Ba2LaNbO6 (space group I4/m) was studied in HSE06, where its energy of formation equals -3.18 eV per atom.

WNbCSn (space group P-3m1, trigonal) was studied in rev-vdW-DF2 (remark: doubtful: it includes the strain energy of another functional's geometry), where its energy of formation equals -0.05 eV per atom.

YWN<sub>3</sub> (space group P2<sub>1</sub>/m, monoclinic) was studied in HSE06 (remark: doubtful: it includes the strain energy of another functional's geometry), where its energy of formation equals -1.03 eV per atom.

Within PBEsol, Au<sub>10</sub>SnGe (space group P-1, triclinic) is found to have an energy of formation of 0.00 eV per atom.

HfCu<sub>2</sub> (space group I4/mmm, tetragonal) was studied in rSCAN (remark: doubtful: it includes the strain energy of another functional's geometry), where its energy of formation equals -0.12 eV per atom.

Within r2SCAN, In<sub>7</sub>P<sub>5</sub>Sb<sub>2</sub> (space group R3m, rhombohedral) is found to have an energy of formation of -0.29 eV per atom.

Within MACE-MPA-0 (machine-learned potential), FeBe<sub>3</sub> (space group P4/mmm, tetragonal) (remark: not the ground state) is found to have an energy of formation of -0.22 eV per atom.

Within TPSS, Cu<sub>5</sub>NiSn<sub>3</sub>Sb<sub>3</sub> (space group R3, rhombohedral) (remark: doubtful: it includes the strain energy of another functional's geometry) is found to have an energy of formation of -0.05 eV per atom.

Within BEEF-vdW, MgSnTe2 (space group P3m1) is found to have an energy of formation of -0.55 eV per atom.

YMn2Si2 (yttrium manganese silicide) (space group I4/mmm) was studied in LDA (remark: doubtful: it includes the strain energy of another functional's geometry), where its energy of formation equals -0.63 eV per atom.

Within HSE06, Mg2LaCdP3 (space group P63/mmc) is found to have an energy of formation of -0.92 eV per atom.

CdTa<sub>2</sub>O<sub>6</sub> (space group C2/m, monoclinic) was studied in HSE06 (remark: doubtful: it includes the strain energy of another functional's geometry), where its energy of formation equals -2.57 eV per atom.